First-principles data

pair of neutral F and Ta atoms in vacuum, zero of energy at infinitely separated atoms, lowest electronic state obtained | scalar-relativistic LDA (remark: not checked against measurements) | interaction energy (0.2 Å apart): 10254.8 eV | interaction energy (0.25 Å apart): 6277.2 eV | interaction energy (0.3 Å apart): 4055.5 eV | interaction energy (0.35 Å apart): 2690.2 eV | interaction energy (0.4 Å apart): 1844.9 eV | interaction energy (0.45 Å apart): 1306.1 eV
pair of neutral Be and Fe atoms in vacuum, zero of energy at infinitely separated atoms, lowest electronic state obtained | scalar-relativistic MP2 (remark: not checked against measurements) | interaction energy (0.1 Å apart): 7556.2 eV | interaction energy (0.125 Å apart): 5293.0 eV | interaction energy (0.15 Å apart): 3886.4 eV | interaction energy (0.2 Å apart): 2260.7 eV | interaction energy (0.25 Å apart): 1397.4 eV | interaction energy (0.3 Å apart): 907.3 eV
pair of neutral K and Zn atoms in vacuum, zero of energy at infinitely separated atoms, lowest electronic state obtained | scalar-relativistic LDA (remark: not checked against measurements) | interaction energy (0.2 Å apart): 10617.4 eV | interaction energy (0.25 Å apart): 6510.7 eV | interaction energy (0.3 Å apart): 4185.8 eV | interaction energy (0.35 Å apart): 2829.5 eV | interaction energy (0.4 Å apart): 2004.7 eV | interaction energy (0.45 Å apart): 1470.3 eV
an isolated pair of neutral Cu and Bi atoms, lowest electronic state found, relative to the separate atoms | scalar-relativistic LDA (remark: not checked against measurements; lacks spin-orbit coupling, which matters here) | interaction energy (1.8 Å apart): 1.961 eV | interaction energy (2 Å apart): -1.320 eV | interaction energy (2.2 Å apart): -2.497 eV
pair of neutral F and Br atoms in vacuum, zero of energy at infinitely separated atoms, lowest electronic state obtained | scalar-relativistic PBE0 (remark: not checked against measurements) | interaction energy (0.45 Å apart): 877.7 eV | interaction energy (0.5 Å apart): 649.5 eV | interaction energy (0.6 Å apart): 377.0 eV | interaction energy (0.7 Å apart): 223.1 eV | interaction energy (0.8 Å apart): 129.0 eV | interaction energy (0.9 Å apart): 73.12 eV
an isolated pair of neutral Co and Y atoms, lowest electronic state found, relative to the separate atoms | scalar-relativistic CCSD(T) (remark: not checked against measurements) | interaction energy (0.8 Å apart): 293.7 eV | interaction energy (0.9 Å apart): 167.4 eV | interaction energy (1 Å apart): 97.96 eV | interaction energy (1.1 Å apart): 57.73 eV | interaction energy (1.2 Å apart): 33.41 eV | interaction energy (1.8 Å apart): -1.507 eV
an isolated pair of neutral Kr and Bi atoms, lowest electronic state found, relative to the separate atoms | scalar-relativistic MP2 (remark: not checked against measurements) | interaction energy (0.45 Å apart): 4972.3 eV | interaction energy (0.5 Å apart): 3551.3 eV | interaction energy (0.6 Å apart): 1944.8 eV | interaction energy (0.7 Å apart): 1149.7 eV | interaction energy (0.8 Å apart): 703.9 eV | interaction energy (0.9 Å apart): 439.2 eV
an isolated pair of neutral Fe and Hg atoms, lowest electronic state found, relative to the separate atoms | scalar-relativistic Hartree-Fock (remark: not checked against measurements) | interaction energy (2.4 Å apart): 1.384 eV | interaction energy (2.6 Å apart): 0.811 eV
pair of neutral Al and Nb atoms in vacuum, zero of energy at infinitely separated atoms, lowest electronic state obtained | scalar-relativistic MP2 (remark: not checked against measurements; less sure, as one determinant describes the pair poorly) | interaction energy (0.6 Å apart): 590.8 eV | interaction energy (0.7 Å apart): 357.9 eV | interaction energy (1.5 Å apart): 12.06 eV | interaction energy (1.8 Å apart): 2.341 eV
pair of neutral P and As atoms in vacuum, zero of energy at infinitely separated atoms, lowest electronic state obtained | scalar-relativistic r²SCAN (remark: not checked against measurements) | interaction energy (0.2 Å apart): 9355.3 eV | interaction energy (0.25 Å apart): 5826.8 eV | interaction energy (0.3 Å apart): 3773.6 eV | interaction energy (0.35 Å apart): 2552.5 eV | interaction energy (0.4 Å apart): 1802.0 eV | interaction energy (0.45 Å apart): 1321.5 eV
neutral Xe atom interacting with a second neutral Xe atom in vacuum, zero of energy at infinitely separated atoms, lowest electronic state obtained | scalar-relativistic LDA (remark: the same calculation in r2SCAN missed its lab check on noble gases' repulsion below 80 eV) | interaction energy (0.8 Å apart): 815.9 eV | interaction energy (0.9 Å apart): 531.2 eV | interaction energy (1 Å apart): 352.9 eV | interaction energy (1.1 Å apart): 242.2 eV | interaction energy (1.2 Å apart): 171.2 eV | interaction energy (1.3 Å apart): 123.5 eV
pair of neutral B and Ar atoms in vacuum, zero of energy at infinitely separated atoms, lowest electronic state obtained | scalar-relativistic Hartree-Fock (remark: not checked against measurements) | interaction energy (0.7 Å apart): 116.6 eV | interaction energy (0.8 Å apart): 75.78 eV | interaction energy (0.9 Å apart): 48.25 eV | interaction energy (1 Å apart): 30.77 eV | interaction energy (1.1 Å apart): 19.91 eV | interaction energy (1.2 Å apart): 13.20 eV